Simulation summary

| crystal | case | functional | remark | C_Q (e²qQ/h) of ⁷¹Ga [MHz] |
|---|---|---|---|---|
| melt-quenched amorphous InGaZnO₄ (quench rate 3 K/ps) | Ga atom (bonded to 5 O; 3.96 Å from the defect) at an O vacancy holding one H (charge -1; as H on metal; the missing O was bonded to 1 In, 1 Ga and 2 Zn; nearest metals Ga at 1.7 Å, Zn at 1.9 Å, In at 2.4 Å, Zn at 2.5 Å and Ga at 3.5 Å) | LAK on r²SCAN geometries | such values missed their lab check; a learned potential made the glass; it may ionize in a larger cell; metals trap two of the electrons, and in HSE06 such forms are almost never as stable as charge +1 | 15.7 |